Simulation summary

| Compound | Symmetry | System | Theory | Remark | Result |
|---|---|---|---|---|---|
| beta-Ga2O3 | C2/m | Se on O's site, on the 4i site with 3 Ga neighbours at a mean 1.91 Å | DFT-HSE06 | the host's gap may be too narrow | transition level above valence band (+4/+2) 1.25 eV; transition level below conduction band (+4/+2) 2.97 eV; transition level above valence band (+2/0) 1.70 eV; transition level below conduction band (+2/0) 2.53 eV |
| CoSi | P213 | substrate-free layer, 0.62 nm thick, parallel to the (110) plane, 12 layers of atoms, both sides ending in Si and cut 0.58 Å out from the next Co/Si plane | DFT-r2SCAN | magnetic here, unlike the bulk, perhaps spuriously | relaxed interlayer spacing (layers 1 and 2 from the top) 0.568 Å; relaxed interlayer spacing (layers 2 and 3 from the top) 0.590 Å; relaxed interlayer spacing (layers 3 and 4 from the top) 0.209 Å |